Simulation summary

r²SCAN+rVV10 gives C13H21NaO4 [P1] a formation energy from the elements of -0.42 eV per atom.